Calculated properties

- CoHf2 (space group I4/mcm, #140): DFT (PBEsol) average DOS within approximately ±0.2 eV of the Fermi level 1.049 states/eV per atom
- Pb6SSe6Sn2Te (space group Imm2, #44): r2SCAN0 calculated minimum vertical band gap 0.991 eV
- Pt2Zn (space group P63/mmc, #194): PET-OMat-S (machine-learned potential) volume 15.1 Å³/atom
- Sc2NbSb (space group P4/mmm): PET-OMat-S (machine-learned potential) G_Hill 37.26 GPa, Hill-averaged Young's modulus 97.06 GPa, C11 109.7 GPa, C12 83.74 GPa, C13 49.68 GPa, C33 150.8 GPa
- SnTiO4 (space group Cc): r2SCAN meta-GGA (remark: doubtful) orientationally averaged effective hole mass (harmonic average) 4.556 mₑ
- CaO4SiSr (space group Cmcm, #63): DFT (PBEsol) calculated minimum vertical band gap 4.188 eV
- Cl5CuFr2 (space group P4/mmm, #123): HSE06 hybrid DFT calculated band gap 0.00 eV
- B3Ni2 (space group P63/mmc, #194): MACE-MPA-0 (machine-learned potential) (remark: doubtful: it relaxed to a cell whose proportions differ from the given one's by over 8%) incompressibility 170 GPa
- CsPRbSbZn2 (space group P-3m1, #164): DFT (PBEsol) C44 13.59 GPa, νH 0.242, polycrystalline longitudinal elastic wave velocity vl 3.530 km/s, transverse wave speed cT in a polycrystalline solid 2.059 km/s, Debye temperature (elastic) 217.5 K
- AgCa2Cu3Ni6 (space group Imm2, #44), +0.75% [001] uniaxial strain: DFT (PBEsol) average DOS within approximately ±0.4 eV of the Fermi level 1.002 states/eV per atom, strain-induced change in total energy 0.358 meV atom⁻¹, applied uniaxial stress (σ > 0 for tension) 1.097 GPa
- AlCoCu2O4 (space group P-3m1, #164): r2SCAN meta-GGA orientationally averaged effective hole mass (harmonic average) 5.156 mₑ
- PtSi2Ti (space group Pmmm, #47), -2% [010] uniaxial strain: PET-MAD-S 1.6 (machine-learned potential) (remark: doubtful: it relaxed to a cell whose proportions differ from the given one's by over 8%) volume 13.9 Å³/atom
- Pt5Cu3 (space group R-3m): r2SCAN meta-GGA heat of formation -0.17 eV per atom
- Fe2MnNi2Pt (space group P2/m, #10): DFT (PBEsol) lattice constant a 4.412 Å, b-axis lattice constant 2.600 Å, cell parameter along the c axis 6.238 Å, mass density 11.12 g/cm³, average nearest-neighbor distance 2.475 Å, β (conventional cell) 90.92 deg
- AlMnNb (space group P63/mmc, #194), AFM, alternating (11-20) planes: DFT (PBEsol) mass density 6.615 g/cm³, average nearest-neighbor distance 2.566 Å
- Li2ZnSiTe4 (space group P1): SevenNet-0 (machine-learned potential) G_Hill 6.20 GPa, Hill-averaged Young's modulus 16.56 GPa, νH 0.335, polycrystalline longitudinal elastic wave velocity vl 2.375 km/s, transverse wave speed cT in a polycrystalline solid 1.183 km/s, Debye temperature (elastic) 128.7 K